Computed values

## NaInO2 (R-3m), holes
r2SCAN + SOC results
highest power factor over relaxation time (300 K): 61 ×10¹⁰ W/(m K² s)
highest power factor over relaxation time (600 K): 81 ×10¹⁰ W/(m K² s)
highest power factor over relaxation time (900 K): 84 ×10¹⁰ W/(m K² s)